Calculated properties

NiPS3 [R-3], neutral P vacancy, P-rich
functional: r²SCAN+rVV10
ΔEf: 2.27 eV

tetragonal ThNBr [P4/nmm, tetragonal], Th self-interstitial (Th_i)
functional: r²SCAN+rVV10 with HSE06 band edges
(+4/+3) level relative to the valence band maximum: 1.29 eV
(+4/+3) level's depth below the conduction band minimum: 2.34 eV
(+3/+1) level relative to the valence band maximum: 2.27 eV
(+3/+1) level's depth below the conduction band minimum: 1.35 eV
(+1/0) level relative to the valence band maximum: 2.64 eV
(+1/0) level's depth below the conduction band minimum: 0.99 eV

AlN, Be-Be pair (Be_Al–Be_Al)
functional: HSE06
total spin moment for q = -1: 1 μB
total spin moment for q = -2: 0 μB

trigonal IrGe4 [P3_121, trigonal], (0001) surface plane, outermost layer a half-occupied layer of Ge, subsurface Ge
functional: r2SCAN
direction-averaged surface stress (tensile positive): 1.0 N/m

alpha-HfW2O8, H at an interstitial site (H_i), at the chemical potential limit most favorable to the defect
functional: r²SCAN with HSE06 band edges
formation energy E_f of the defect with charge +1 for a Fermi level at the top of the valence band: -2.63 eV
formation energy E_f of the defect with charge 0 for a Fermi level at the top of the valence band: 1.47 eV
formation energy E_f of the defect with charge -1 for a Fermi level at the top of the valence band: 5.76 eV

orthorhombic Sr2YAlTe5 [Cmc2_1, orthorhombic], Te monovacancy (V_Te), 4a site (0, 0.5, 0.42), most favorable growth conditions for the defect
functional: r²SCAN+rVV10 with HSE06 band edges
remark: further charges may be stable
formation energy E_f of the defect with charge +2 for a Fermi level at the top of the valence band: 0.04 eV
formation energy E_f of the defect with charge +1 for a Fermi level at the top of the valence band: 0.80 eV
formation energy E_f of the defect with charge 0 for a Fermi level at the top of the valence band: 1.54 eV

wurtzite-derived MgGeN2, Ge antisite on the N site (Ge_N), 4a site (0.1, 0.14, 0.41), most favorable growth conditions for the defect
functional: r²SCAN with HSE06 band edges
remark: further charges may be stable
formation energy E_f of the defect with charge +2 for a Fermi level at the top of the valence band: 2.04 eV
formation energy E_f of the defect with charge +1 for a Fermi level at the top of the valence band: 3.07 eV
formation energy E_f of the defect with charge 0 for a Fermi level at the top of the valence band: 4.60 eV
formation energy E_f of the defect with charge -1 for a Fermi level at the top of the valence band: 7.44 eV

Fe3NiN [Pm-3m], (110) surface, ending in half a plane of Fe over FeNiN
functional: r2SCAN
surface energy σ: 1.88 J/m2

K9Fe2S7 [P213], (100) surface, ending in K over KS
functional: r²SCAN+rVV10
surface energy σ: 0.45 J/m2

trigonal BaSr2O3 [P-3m1, trigonal], La incorporated on the Ba sublattice (La_Ba)
functional: r²SCAN with HSE06 band edges
remark: further charges may be stable
(+1/0) level relative to the valence band maximum: 4.14 eV
(+1/0) level's depth below the conduction band minimum: 0.01 eV

Mg2GeO4 [Pnma], interstitial Ge
functional: HSE06
(+2/0) level relative to the valence band maximum: 4.22 eV
(+2/0) level's depth below the conduction band minimum: 1.26 eV

trigonal Sn3As2Se6 [P-3, trigonal], (0001) surface plane, outermost layer a half-occupied layer of Sn, subsurface As
functional: r²SCAN+rVV10
surface energy σ: 0.28 J/m2

AlICl6 [P21], Mg on Al's site
functional: HSE06
remark: further charges may be stable
(+1/−1) level relative to the valence band maximum: 1.02 eV
(+1/−1) level's depth below the conduction band minimum: 2.40 eV

cubic Ru2FeAl [Fm-3m, cubic], (111) surface plane, outermost layer a half-occupied layer of Ru, subsurface Fe
functional: r2SCAN
WF: 4.26 eV

tetragonal Bi2Cu2O2TeSe [P4mm, tetragonal], (102) surface plane, outermost layer O, subsurface Cu and Te, from the bulk band edges
functional: HSE06
valence band maximum below the vacuum level: 4.63 eV

Ga2O3, V_Ga-mediated Al_Ga diffusion, β-phase, q = -3
functional: RPA+ on r²SCAN's orbitals
remark: r2SCAN's barrier changed by -0.31 eV from the smaller supercell to the larger, so it may not be converged in the cell's size; this method missed its lab check
activation energy for migration along [0 1 0]: 2.18 eV

tetragonal KLi2AsSe4 [I-42m, tetragonal], Si incorporated on the As sublattice (Si_As)
functional: r²SCAN+rVV10 with HSE06 band edges
remark: further charges may be stable
(0/−1) level relative to the valence band maximum: 0.91 eV
(0/−1) level's depth below the conduction band minimum: 0.89 eV

monoclinic Li3NbO4 [P2/c, monoclinic], Mn incorporated on the Li sublattice (Mn_Li), 2f site at (0.5, 0.87, 0.25)
functional: r²SCAN with HSE06 band edges
remark: further charges may be stable
number of singly occupied orbitals in the +3 charge state: 3
number of singly occupied orbitals in the +2 charge state: 4
number of singly occupied orbitals in the +1 charge state: 5

Fe0.25Al0.75F3 [R-3c, rhombohedral], random-alloy phase
functional: HSE06
computed bandgap: 5.63 eV

trigonal SrFeRuO6 [P312, trigonal], (11-22) surface plane, outermost layer O, subsurface 2 O
functional: r²SCAN+U
computed forbidden gap width at the crystal surface: 0.53 eV

Cd0.5Zn0.5SnAs2 [I-42d, tetragonal], random-alloy phase
functional: r²SCAN+rVV10
formation energy from the elements: -0.21 eV per atom

triclinic DyPSe3S [P-1, triclinic], electron trapped by its own lattice distortion
functional: r²SCAN+rVV10
remark: no self-trapped carrier was found
polaron self-trapping energy: 0.00 eV

trigonal GeSi3O8 [P3_221, trigonal], vanadium incorporated on the Ge sublattice
functional: r²SCAN with HSE06 band edges
emission linewidth at room temperature for electron capture by the +1 charge state: 0.85 eV

sinoite (Si2N2O), P-P pair (P_Si–P_Si)
functional: HSE06
metastable (−1/−2) level relative to the valence band maximum: 5.19 eV
metastable (−1/−2) level's depth below the conduction band minimum: 1.42 eV